DFT-PBEsol gives neutral tellurium on the palladium site (Te(Pd)) in PdTeSe [P3m1] (27-atom supercell, elemental reference states) a formation energy E_f of 1.5 eV.
DFT-PBE predicts that ordered Ba0.25Sr0.75F2 [Pm-3m] (remark: doubtful: it includes the strain energy of another functional's geometry) has a mixing enthalpy with respect to Fm-3m BaF2 and Fm-3m SrF2 of 13.57 meV/atom.
SCAN predicts that Au4In4SnSb3 [Amm2] (remark: doubtful: it includes the strain energy of another functional's geometry) has an enthalpy of formation of -0.2 eV per atom.
DFT-PBEsol gives SiGe3N4O2 [P1] a cell volume per atom of 13 A^3/atom.
PET-MAD-S 1.6 (machine-learned potential) predicts that the (010) face of ordered GaP0.4As0.4Sb0.2 [Cm] (8.0 Å thick layer) has a surface energy γ of 0.7 J m⁻².
PBE+rVV10L gives the (010) face of alpha-elemental gallium (15.5 Å thick layer) (remark: doubtful) a density of states N(E) averaged over approximately E_F ± 0.2 eV of 0.503 states/eV per atom.
DFT-PBEsol predicts that the (101) face of PdPb2 [I4/mcm] (8.9 Å thick layer) has a work function Φ of 4.0 eV.
DFT-PBEsol gives Cd2TeS [Cm] (remark: doubtful) a static relative permittivity of 11.
PW91 gives Ga2CS [R3m] an orientationally averaged effective hole mass (harmonic average) of 0.264 mₑ.
DFT-PBEsol predicts that a neutral nitrogen vacancy (V(N)) (site 1 of 2) in phenacite-type germanium(IV) nitride (supercell size: 28 atoms) has an average displacement of first-nearest-neighbor atoms away from the defect site of -0.109 Å and a maximum change in position of a host atom of 0.147 Å.
PW91 predicts that La substituting for Li in Li [Im-3m] (1 in 54) has a substitution energy of 0.8 eV.
DFT-PBE gives O substituting for P in Ca2P [R-3m] (under -1% of biaxial strain in the (0001) plane, 25% O) a density of states N(E) averaged over approximately E_F ± 0.4 eV of 0.485 states/eV per atom.
HSEsol gives the (11-20) face of ordered Sn0.25Si0.75 [R3m] (H-terminated 12.2 Å slab) a computed band-gap energy of 1.4 eV.
DFT (LDA) gives nitrogen at the boron position (N(B)) (site 2 of 4) in ordered W0.5Mo0.5B2 [R3m] (1 out of 16) a density of states N(E) averaged over approximately E_F ± 0.4 eV of 0.307 states/eV per atom.
DFT-PBEsol gives a (10-11) film of Te (about 10 Å thick, with S for the outermost Te) an E_vac − E_CBM of 5.1 eV.
revTPSS gives a neutral platinum vacancy (V(Pt)) in PtNiCuAl3 [P4mm] (24-atom supercell, elemental reference states) (remark: doubtful: it includes the strain energy of another functional's geometry) a formation energy E_f of 1.7 eV.
r2SCAN+rVV10 gives a 2D sheet of beta-zirconium chloronitride (1-layer) a cleaving energy of 0.2 J m⁻².
optB88-vdW predicts that a sheet of PbSe [Cmcm] (1 layer) has a CBM effective mass of 0.13 mₑ.
DFT-r2SCAN predicts that the (11-20) face of AlBN2 [P3m1] (5.7 Å thick layer) has an ionization energy of 5.3 eV.
DFT-PBE predicts that SiSn [Fm-3m] has a K_0 of 67 GPa.
DFT-r2SCAN predicts that the (110) surface of HfTiN2 [P4/mmm] (4.4 Å film) has a computed band-gap energy of 0.0 eV.
DFT-PBEsol predicts that the (001) face of fcc elemental silver (10.1 Å thick layer) has a surface energy γ of 1.1 J m⁻². In experiments on Ag (Fm-3m), the mean surface energy is 1.12 J/m² (at the melting point).
DFT-PBEsol predicts that a neutral gallium vacancy (V(Ga)) in wurtzite gallium(III) nitride [P6_3mc] (supercell size: 36 atoms) has a net spin magnetization integrated over the cell of 2.985 μ_B and a largest on-site spin moment of 0.430 μ_B.
TPSS gives the (11-20) surface of Mg3ZnO4 [P3m1] (6.4 Å film) (remark: doubtful: it includes the strain energy of another functional's geometry) a surface energy γ of 1.3 J m⁻².
DFT-PBEsol gives a neutral Sb vacancy in breithauptite (NiSb) [P63/mmc] (48-atom cell, Sb-rich) (remark: doubtful: it includes the strain energy of another functional's geometry) a formation energy E_f of 2.6 eV.
DFT-PBEsol predicts that Mg3S2Te [P31m] has a CBM effective mass of 0.24 mₑ.
DFT-PBEsol predicts that the (11-20) face of GdLaO3 [P3m1] (5.7 Å thick layer) has a largest on-site spin moment of 6.773 μ_B.
DFT-r2SCAN predicts that the (001) face of beta-elemental tin (8.7 Å thick layer) has a computed band-gap energy of 0.0 eV. As measured, bulk Sn (I41/amd) has a band gap of 0 eV (a metal, no gap).
DFT (LDA) gives the (0001) face of hexagonal gadolinium(III) oxide (5.8 Å thick layer) a surface energy γ of 1.0 J m⁻².
DFT-HSE06 predicts that the (100) face of β-lithium gallium oxide (8.1 Å thick layer) has an ionization energy of 6.8 eV.
rev-vdW-DF2 gives Mn2PAsS6 [Cm] an enthalpy of formation of -0.4 eV per atom.
DFT-r2SCAN predicts that ThCu2Si2 [P4/nmm] has a density of states N(E) averaged over approximately E_F ± 0.2 eV of 0.248 states/eV per atom.